First-principles data

crystal	functional	Mo-Si distance (new bond in the first product) [Å]	Mo-Si Mayer bond order (new bond in the first product)	Hirshfeld charge on the Mo in the first product [e]	H-F distance (new bond in the second product) [Å]	H-F Mayer bond order (new bond in the second product)
gas-phase silyl group transfer between MoOF4 and SiHCl3 producing MoO(SiCl3)F3 and HF	ωB97X-D3(BJ)	2.54	0.88	0.92	0.93	0.97